Simulation summary

## spinel MnCr2O4
Boltzmann equation in r2SCAN+U results
remark: without scattering by spins
ratio of maximum to minimum directional lattice thermal conductivity at room temperature from the Boltzmann transport equation with r2SCAN+U: 1.00
r2SCAN+U BTE phonon thermal conductivity κph in the direction of poorest heat conduction at room temperature: 36.01 W/mK
average lattice thermal conductivity at room temperature (r2SCAN+U): 36.01 W/mK

## Mg5SeS4 in R-3m, rhombohedral
r2SCAN+rVV10 results
total magnetic moment per atom: 0.00 μ_B/atom

## Sc2Ti2N3 in C2/m, monoclinic
r²SCAN results
r2SCAN pairing gap variation over the Fermi surface, with spin-orbit correction if any: 194 %
clean-limit λL (r2SCAN, SOC-corrected where applicable): 86 nm
clean-limit coherence length (r2SCAN, with any SOC correction): 1769 nm
λ⟨ω²⟩ (r2SCAN, with any SOC correction): 712 meV²
ωln: 40.1 meV

## Cu2CdSnSeS3 in Cm, monoclinic, (100) surface
r²SCAN results
remark: may be polar
specific surface energy: 0.48 J m-2

## SrCa(O2)2 in P4/mmm, tetragonal
DD-RSH-CAM with spin-orbit coupling results
calculated bandgap: 6.91 eV

## Ba2W3O10 in C2/m, (100) surface
r2SCAN+rVV10 results
work function φ: 3.51 eV

## Hf4GaSi in P4/mcc, tetragonal, (221) surface
r²SCAN results
specific surface energy: 2.32 J m-2

## La3SbN2 in Pmmn, orthorhombic
r²SCAN results
κ_lat along the a axis at room temperature from the phonon Boltzmann equation in r2SCAN: 3.73 W/mK
b-axis lattice thermal conductivity at room temperature from the Boltzmann transport equation with r2SCAN: 3.10 W/mK
phonon thermal conductivity along the c axis at room temperature from r2SCAN Boltzmann transport calculations: 3.01 W/mK
Λ at κ_cum/κL = 0.5 (r2SCAN phonon BTE, 300 K): 13.2 nm
r2SCAN-BTE orientationally averaged lattice thermal conductivity at room temperature in the isotopically pure limit: 3.28 W/mK
relative weight of four-phonon processes in the scattering of heat-conducting phonons at room temperature (r2SCAN Boltzmann transport): 7.9 %

## Ba2Cd(BO3)2 in C2/m, monoclinic
rev-vdW-DF2 results
total magnetic moment per atom: 0.00 μ_B/atom

## La3SnTe2 in C2/c, monoclinic
r2SCAN+rVV10 results
cell volume per atom: 34.5 Å³ per atom

## chalcopyrite ZnSnP2 in I-42d, tetragonal
r²SCAN results
electron–phonon contribution to dE_g/dT near 300 K (r2SCAN phonons, no thermal expansion): -0.299 meV/K

## CaSiTeO6 in P312, trigonal
HSE06 with spin-orbit coupling where it matters, over all directions results
me*: 0.56 mₑ

## BaAl4O7 in C2/c, (11-1) surface
r²SCAN results
specific surface energy: 1.32 J m-2

## La4IrO7 in C2/m, monoclinic
r²SCAN results
remark: with spin-orbit coupling
energy above the lowest-energy combination of other phases: 62 meV/atom

## wurtzite LiBr
G0W0 from r2SCAN (with r2SCAN's spin-orbit coupling added) results
calculated lowest direct G₀W₀ quasiparticle gap including SOC: 7.88 eV
calculated difference between the direct and fundamental band gaps (G0W0+SOC): 0.00 eV

## As2SeS2 in R-3m, rhombohedral, (0001) surface
r2SCAN+rVV10 results
E_vac − E_VBM: 5.88 eV

## Na3FeO3 in P21/c, monoclinic
r²SCAN results
mass density: 3.06 g/cc
energy above the lowest-energy combination of other phases: -10 meV/atom
cohesive energy of the solid: 4.02 eV/atom

## UIrGe in Pnma, orthorhombic
r²SCAN results
cell volume per atom: 19.0 Å³ per atom

## Hf4CuSi4 in C2/m, monoclinic, (20-1) surface
r²SCAN results
specific surface energy: 1.86 J m-2

## Hf3GeO8 in P-43m, cubic
r2SCAN+rVV10 results
bulk modulus B0: 253 GPa

## BaSb2O6 in P-31m, (0001) surface
r²SCAN results
remark: may be polar
specific surface energy: 2.11 J m-2

## alpha-Hg
vdW-DF-cx results
calculated bandgap: 0.00 eV
experimental value: band gap = 0 eV (solid, a metal, no gap)

## TaNb12In3 in Pmmm, orthorhombic, (122) surface
r²SCAN results
specific surface energy: 2.18 J m-2

## Sc3Ir2Cu in Cmmm, orthorhombic
r²SCAN results
mean interband contribution to Im ε between 800 and 2500 nm: 32.3
average 700–1350 nm optical absorption per particle volume for a small spherical nanoparticle in water: 5.6 μm² per μm³
average 400–700 nm optical absorption per particle volume for a small spherical nanoparticle in water: 21.6 μm² per μm³